First-principles data

DFT (r2SCAN) run on Mg4Cu2Zn3 [C2/m] finished: bandwidth of hyperbolic dispersion = 0.00 eV, average interband contribution to Im(ε) in the 800–2500 nm range = 40
r²SCAN shifted to the HSE06 gap run on Cu3Al2(SeO3)6 [P21/c] finished: threshold energy for direct absorption of 1 per micrometer = 3.18 eV, calculated onset–gap separation (E_onset − E_gap) = 0.02 eV, threshold energy for direct absorption of 10 per micrometer = 3.24 eV, direct contribution to the absorption coefficient at 589 nm = 0.00 per μm, ideal solar cell efficiency for a 0.5 μm thick absorber with direct absorption only = 2.5 %